Simulation summary

formula; system; functional; remark; binding energy E_b of the hafnium 4f7/2 level with respect to the vacuum level of the surface without adsorbates (calibrated to one measured line) [eV]
bare (-111) surface of monoclinic HfO2; "surface Hf atom (bonded to 5 O, and to F of the adsorbate; 1.4 Å below the adsorbate-free surface's top heavy atom) beside reacted XeF2 (split into Xe (on Hf) and 2 × F (on Hf)), at a coverage of 0.76/nm²"; HSE06 ΔSCF on r²SCAN+rVV10 geometries; "its lab check passed, but had no case like this; its calibration, in a metal, may not carry over; other products may be lower; less sure for a transition metal in a compound"; 21.65